{"compound": "Ag_3/TiO2(110) (rutile, clean surface)", "system": "lowest heaped or upright form", "method": "r2SCAN+rVV10", "remark": "depends on the slab's thickness", "minimum Ag–Ag distance within the cluster [angstrom]": 2.60, "distance to the nearest surface O atom [angstrom]": 2.21, "Q_Bader of the cluster [e]": 0.75, "Hirshfeld-partitioned net spin moment on the supported cluster [Bohr magnetons]": 0.0, "adhesion energy from a single-point free-cluster reference at the supported geometry (positive if bound) [eV]": 3.06}